Simulation summary

According to HSE06, the Ti-Lu pair (TiHf–LuHf) in monoclinic HfO₂ (space group P2₁/c, #14) (charge 0, spin 1/2, about C1 symmetry, nucleus: Lu with 7 O at 2.14 to 2.33 Å, part of the defect, 3.91 Å from the atom with the most spin) (remark: the isotropic part lacks core polarization) has an isotropic ¹⁷⁵Lu hyperfine coupling a of -3.69 MHz and an axial ¹⁷⁵Lu hyperfine coupling b (A∥ = a + 2b) of 0.17 MHz.